Simulation summary

Compound & Symmetry & Method & Remark & Photon energy hν at the 1 per micron onset of direct absorption [eV] & Theoretical absorption threshold measured from the band-gap energy [eV] & Photon energy hν at the 10 per micron onset of direct absorption [eV] & Absorption coefficient at 589 nm from direct transitions [per μm] & Ideal solar cell efficiency for a 0.5 μm thick absorber with direct absorption only [%] \\
\hline
C18H32N8O2 & P-1 & r²SCAN+rVV10 shifted to the HSE06 gap & - & 4.38 & 0.75 & 4.46 & 0.00 & 0.1 \\
monoclinic KLaI$_{4}$ (potassium lanthanum iodide) & P2/m, #10 & r²SCAN+rVV10 shifted to the HSE06 gap & - & 3.82 & 0.44 & 4.09 & 0.00 & 0.4 \\
NaAgSn2Br6 & R3 & r²SCAN+rVV10 shifted to the HSE06 gap & - & 3.16 & 0.11 & 3.43 & 0.00 & 3.0 \\
trigonal MgInMoF$_{6}$ (magnesium indium molybdenum fluoride) & P-31c, #163 & r²SCAN+U shifted to the HSE06 gap & - & 4.15 & 0.15 & 4.73 & 0.00 & 0.0 \\
KAgBeBr4 & P21/m & r²SCAN+rVV10 shifted to the HSE06 gap & - & 4.84 & 0.42 & 5.55 & 0.00 & 0.0 \\
Li2SrNpF8 & C2 & r²SCAN shifted to the HSE06 gap & - & 4.20 & 0.14 & 7.09 & 0.00 & 0.0 \\
monoclinic RbTlCO$_{3}$ & C2/m, #12 & r²SCAN shifted to the HSE06 gap & - & 3.86 & 0.04 & 4.83 & 0.00 & 0.1 \\
triclinic C$_{16}$H$_{14}$N$_{2}$O$_{10}$ & P-1, #2 & r²SCAN+rVV10 shifted to the HSE06 gap & - & 3.33 & 0.02 & 3.66 & 0.00 & 1.7 \\
rhombohedral Na$_{4}$Tb$_{3}$BiS$_{8}$ (sodium terbium bismuth sulfide) & R-3m, #166 & r²SCAN shifted to the HSE06 gap & 4f levels left out & 3.57 & 0.45 & 3.93 & 0.00 & 0.8 \\
rhombohedral LiPmS$_{2}$ (lithium promethium sulfide) & R-3m, #166 & r²SCAN shifted to the HSE06 gap & 4f levels left out & 3.58 & 0.93 & 3.64 & 0.00 & 0.7 \\
triclinic Li$_{2}$MgPdF$_{6}$ (lithium magnesium palladium fluoride) & P1, #1 & r²SCAN shifted to the HSE06 gap & - & 3.72 & 0.06 & 6.16 & 0.00 & 0.4 \\
rhombohedral Na$_{2}$ThTeO$_{6}$ & R-3, #148 & r²SCAN shifted to the HSE06 gap & - & 5.51 & 0.37 & 5.84 & 0.00 & 0.0 \\